Simulation summary

- 4H-SiC (P63mc, no. 186), Si-site Ba (Ba_Si), 4H phase, silicon k position, net charge -2 on the defect: r2SCAN + T-matrix (remark: not checked against measurements; the defect's scattering is probably a little low; a weak resonance can come from the cell's size) frequency of resonant phonon scattering 3.0 THz
- C (Fd-3m, no. 227), Si at a substitutional site (Si_C), charge-neutral: PBEsol (partly with r2SCAN force constants) + T-matrix (remark: not checked against measurements) frequency of resonant phonon scattering 13 THz
- beta-Si3N4 (P63/m), Zr on Si's site, neutral: HSE06 (partly with r2SCAN force constants) + T-matrix (remark: not checked against measurements; this method makes the pure crystal's conductivity far too high) frequency of resonant phonon scattering 3.8 THz
- GaN, Ga-site Cd (Cd_Ga), q = -1: HSE06 (partly with r2SCAN force constants) + T-matrix (remark: not checked against measurements; the defect's scattering is probably a little low; a weak resonance can come from the cell's size) frequency of resonant phonon scattering 3.3 THz